Computed values

Within HSE06, the (10-10) surface of Y2Fe3Al in P63/mmc (8.9 Å film) is found to have a work function of 2.72 eV.
a (001)-oriented tetragonal Hf2Sn surface in I4/mmm (film thickness 9.6 Å) was studied in PBEsol, where its work function equals 3.92 eV.
The (001) surface of LaCoAl in P21/c (10.1 Å film) was studied in r²SCAN+rVV10, where its work function equals 3.18 eV.
a (110)-oriented tetragonal VPd surface in P4/mmm (film thickness 3.8 Å) was studied in r²SCAN, where its work function equals 4.39 eV.
Within PBEsol, the (100) surface of VHfTaC3 in I4mm (4.7 Å film) is found to have a work function of 4.06 eV.
Within r²SCAN, a slab cut parallel to the (100) plane of V3Mo (~9 Å thick ({100} of the parent cubic lattice), outermost V replaced by Ta) is found to have a work function of 4.33 eV.
Within r²SCAN, a (11-20)-oriented rhombohedral Ti2InN surface in R3m (film thickness 4.6 Å) is found to have a work function of 3.74 eV.
A slab cut parallel to the (001) plane of VFe2Pt2 (~8 Å thick ({110} of the parent tetragonal lattice), outermost Pt replaced by Pd) was studied in vdW-DF-C09 (remark: doubtful), where its work function equals 4.30 eV.
a (100)-oriented beta-ZrSi surface in Cmcm (film thickness 5.6 Å) was studied in BLYP, where its work function equals 3.54 eV.
Within rev-vdW-DF2, a (100)-oriented tetragonal HfPtPd2 surface in I4/mmm (film thickness 4.0 Å) is found to have a work function of 4.71 eV.
Within rev-vdW-DF2, the (100) surface of CoNiCu in P4/nmm (4.9 Å film) is found to have a work function of 4.69 eV.
Within r²SCAN, a (100)-oriented tetragonal Ti2Ni2Sn surface in P4_2/mnm (film thickness 10.1 Å) is found to have a work function of 3.82 eV.